Within SevenNet-0 (machine-learned potential), AgLaZnIn2 (I4mm) is found to have a min. optical phonon freq. at Γ (imag. as negative) of 40.79 cm-1.
Within r²SCAN, Na2TaBiO6 (R3) is found to have a min. optical phonon freq. at Γ (imag. as negative) of 61.41 cm-1, a relative permittivity ε_r (electronic contribution, averaged over directions) of 5.098, a long-wavelength refractive index n_∞ averaged over polarisation directions of 2.258 and a birefringence n_∥ − n_⊥ relative to the optic axis of 0.027.
Within r²SCAN, CuPt-ordered GaAlAs2 (R3m) (at 2 GPa) is found to have a min. optical phonon freq. at Γ (imag. as negative) of 65.08 cm-1, a directionally averaged lattice thermal conductivity κ_L at 300 K of 45.86 W/(m·K), a lattice thermal conductivity perpendicular to the c axis at 300 K of 47.87 W/(m·K), a lattice thermal conductivity in the c direction at 300 K of 41.84 W/(m·K) and a mean κ_lat of the monoisotopic crystal at T = 300 K of 46.63 W/(m·K). In experiments on Al0.5Ga0.5As (alloy, F-43m) at ambient pressure, the thermal conductivity is 11 W/(m K) (alloy).
NaGaAs (C2/m) ((001) in-plane biaxial strain of -3%) was studied in BEEF-vdW (remark: doubtful: the pseudopotential, basis or grid may have caused an error), where its min. optical phonon freq. at Γ (imag. as negative) equals -40.78 cm-1.
NbPd (P4/mmm) was studied in LDA, where its min. optical phonon freq. at Γ (imag. as negative) equals 148.4 cm-1.
Al2B2P3Sb (R3m) was studied in r²SCAN, where its min. optical phonon freq. at Γ (imag. as negative) equals 82.22 cm-1.
Within optPBE-vdW, SrTl2P2 (P63/mmc) is found to have a min. optical phonon freq. at Γ (imag. as negative) of 17.68 cm-1.
YCo4Ga (F-43m) (uniaxial strain ∥ [001]: -3%) was studied in r²SCAN, where its min. optical phonon freq. at Γ (imag. as negative) equals 103.1 cm-1.
Pb2ZnSeTe2 (I-4m2) was studied in LDA, where its min. optical phonon freq. at Γ (imag. as negative) equals -35.67 cm-1.
HfMoSi2C4 (P3m1) (ε_biax = +2% in the (0001) plane, all other strains zero) was studied in PBEsol, where its min. optical phonon freq. at Γ (imag. as negative) equals 44.41 cm-1.
La2NiP2 (I4/mmm) (+3% biaxial strain in the (100) plane) was studied in PBEsol, where its min. optical phonon freq. at Γ (imag. as negative) equals 58.20 cm-1.
Within rVV10, AsF4 (P1) is found to have a min. optical phonon freq. at Γ (imag. as negative) of 56.83 cm-1.